DFT results

1. OV⁰ in 3C-SiC with back C at (+2, +2, −2)% strain: ΔSCF r2SCAN with transition dipole from the orbitals 1/Γ_rad 49.2 ns
2. NV⁻ center in diamond under (−0.3, −0.3, 0)% strain: ΔSCF r2SCAN with transition dipole from the orbitals 1/Γ_rad 20.0 ns